Computed values

crystal & system & method & remark & ¹⁷O quadrupolar coupling constant C_Q [MHz] \\
\hline
amorphous In-Ga-Zn oxide (In:Ga:Zn = 3:2:1) & O atom (bonded to 1 In and 2 Ga; 3.20 Å from the defect) at an O vacancy (charge +2; the missing O was bonded to 1 In and 2 Ga; nearest metals In at 1.9 Å, Ga at 2.2 Å, Ga at 2.7 Å, Ga at 3.4 Å and Ga at 3.5 Å) & LAK on r2SCAN geometries & such values missed their lab check; a learned potential made the glass; includes a lasting rearrangement of the glass & 4.83 \\
amorphous mixed oxide of indium, gallium and zinc in the atomic proportions 1:3:2 & O atom (bonded to 2 Ga and 1 Zn at 1.83 to 1.99 Å), defect-free, melt-quenched sample 8 & r2SCAN with semicore states & such values missed their lab check; a learned potential made the glass & 5.12 \\